Simulation summary

Formula; Space group; Case; experiment; Theory; Remark; Result
tetragonal Ca1 N1 Ni1 P1; P4/nmm, #129; -; -; DFT-r2SCAN; -; formation energy -1.1 eV/atom
tetragonal Mo2 Nb1 W3; P4/mmm, #123; hafnium substitutional on tungsten (next to 8 W), 1/12 substitution; -; DFT (LDA); -; density of states within about 0.4 eV of the Fermi level 0.476 states/eV per atom
TaS2H; R3m; P substituting for S (site 1 of 2), 1 in 14; -; rev-vdW-DF2; -; substitution energy 2.4 eV
Y5Au4Al; P4/mmm; (101) surface, 3.5 Å film; -; DFT-r2SCAN; -; work function 3.3 eV
SnSi5N8; Pm; neutral N vacancy (site 4 of 8), 28-atom cell; -; DFT-HSE06; -; largest shift of a host atom 0.177 Å
cubic F3 Sn1; Fm-3m, #225; (001) face, 8.7 Å thick; -; DFT-HSE06; -; surface energy 0.1 J/m2
monoclinic Au1 Mg3 Zn8; Cm, #8; neutral gold on the zinc site (site 3 of 4), supercell size: 36 atoms; -; DFT-PBEsol; -; density of states within about 0.4 eV of the Fermi level 0.238 states/eV per atom
tetragonal Ag1 Au1 Sc1; I4mm, #107; (110) face, 9.9 Å thick; -; DFT-r2SCAN; -; "mean distance to the nearest neighbour 2.841 Å; distance between the film's outermost nuclei 7.541 Å; shortest distance between two atoms 2.801 Å"
trigonal Cu3 Ge2 Sc3 Si1; P31m, #157; platinum substitutional on copper, 1/9 substitution; -; DFT-r2SCAN; -; substitution energy -1.3 eV
monoclinic Cs1 K1 O1; C2/m, #12; -; -; GAM; -; electron effective mass 0.36 m_e
monoclinic C1 Si3 Sn1; Cm, #8; -; -; TM; -; density of states within about 0.4 eV of the Fermi level 0.166 states/eV per atom
CaLa3Te4; P63/mmc; -; -; WC; -; density of states within about 0.4 eV of the Fermi level 0.618 states/eV per atom
MoNi4Pd2Zn; P-4m2; -; -; BEEF-vdW; -; volume 13 Å³/atom
monoclinic ordered In2S0.5SeTe1.5; Cm, #8; bromine substitutional on tellurium (site 1 of 3), 1/9 substitution; -; HSE06+D3(BJ); -; density of states within about 0.4 eV of the Fermi level 0.082 states/eV per atom
CsLiPbSe2; C2/m; (001) surface, 9.8 Å film; -; DFT (LDA); -; ionization potential 3.8 eV
Y2RuIn3; P63/mmc; -; -; DFT-r2SCAN; -; density of states within about 0.4 eV of the Fermi level 0.524 states/eV per atom
hexagonal Al1 C2 V3; P6_3/mmc, #194; neutral hydrogen interstitial, supercell size: 48 atoms, reference: pure elements; -; MS-B86bl; doubtful: it includes the strain energy of another functional's geometry; formation energy 0.6 eV
CsCl-type LiTl; -; (110) face, 21.7 Å thick; -; DFT-r2SCAN; doubtful; density of states within about 0.2 eV of the Fermi level 0.302 states/eV per atom
monoclinic Ga1 O3 Y1; C2/c, #15; sulfur substitutional on oxygen (site 1 of 3), 1/24 substitution; -; DFT-HSE06; -; "calculated widest gap near the Fermi level 4.495 eV; calculated gap between filled and empty levels 4.495 eV"
tetragonal ordered CuIn0.5Al0.5Se2; I-42m, #121; thallium substitutional on indium, 1/4 substitution; -; DFT-HSE06; doubtful: it includes the strain energy of another functional's geometry; substitution energy 1.1 eV
hexagonal ordered W0.8Mo0.2N; P-6m2, #187; tantalum substitutional on tungsten (site 1 of 2), 1/16 substitution; -; DFT-r2SCAN; -; "lattice constant a 2.865 Å; lattice constant c 14.46 Å; mean distance from the doped site to its 6 nearest neighbours 2.200 Å; change in volume per atom 0.470 %"
cubic Ga2 N1 Ti3; P4_132, #213; -; -; DFT-PBEsol; -; density of states within about 0.4 eV of the Fermi level 0.692 states/eV per atom
Ga8Te4Se3S; P1; Pb substituting for Ga (site 3 of 8), 1 in 16; -; PBEsol+D3; doubtful: the moment doesn't fit the electron count, so bands are partly filled on this k-mesh; "net spin moment of the cell 0.575 μB; largest spin moment on one atom 0.077 μB"
orthorhombic ordered Ga0.5Al0.5Sb; Pca2_1, #29; (110) face, 10.6 Å thick; -; MVS; -; ionization potential 4.7 eV
monoclinic ordered Sn0.1875Ge0.0625Si0.75; Cm, #8; neutral tin on the silicon site (site 5 of 12), supercell size: 32 atoms, reference: pure elements; -; DFT-r2SCAN; -; formation energy 0.7 eV
rhombohedral Ba1 Ca2 Mg2 Sn2; R-3m, #166; -; -; MACE-MPA-0 (machine-learned potential); -; formation energy -0.5 eV/atom
tetragonal Ag1 Al2 Li1 S4; I-4, #82; antimony substitutional on sulfur, 1/16 substitution; -; DFT-r2SCAN; -; "net spin moment of the cell 1 μB; largest spin moment on one atom 0.290 μB"
orthorhombic Ag1 Ba2 In4 Zn3; C222, #21; aluminum substitutional on indium (site 2 of 3), 1/12 substitution; -; PET-MAD-S 1.6 (machine-learned potential); -; substitution energy 0.5 eV
TiO2-II; Pbcn; (110) surface, 10.5 Å film; TiO2 (rutile, P42/mnm): mean surface energy 2.2 J/m² (anhydrous surface); vdW-DF3-opt1; doubtful: it includes the strain energy of another functional's geometry; surface energy 1.3 J/m2
ZrPd4Zn5; P4/mmm; -; -; MACE-MPA-0 (machine-learned potential); -; volume 15 Å³/atom
SrLaTi2O6; Pmn21; neutral Sr-on-La antisite, 40-atom cell; -; r2SCAN+SOC; -; density of states within about 0.4 eV of the Fermi level 0.248 states/eV per atom
MoFe4; I4/m; -; -; DFT-r2SCAN; doubtful; magnetic moment 1.8 μB/atom